monoclinic Ba2Ca7Se3Te6 in Cm
functional: DFT-r2SCAN
remark: doubtful
conduction-band effective mass: 0.38 mₑ

rhombohedral Sc5Ti3N8 in R-3m, neutral antisite Ti on the Sc sublattice (TiSc) (site 3 of 3), 32 atoms per supercell
functional: DFT-HSE06
density of electronic states g(E) within roughly 0.4 eV on either side of the Fermi level: 0.219 states/eV per atom

monoclinic Pt4Bi3SbSe4 in Cm
functional: BEEF-vdW
volume: 25 Å3/atom

NiSeS in P213, Co substituting for Ni, 1 in 8
functional: DFT-HSE06
remark: doubtful: the average over energy may be far from the value at the Fermi level itself, and can even change the other way
density of electronic states g(E) within roughly 0.4 eV on either side of the Fermi level: 0.489 states/eV per atom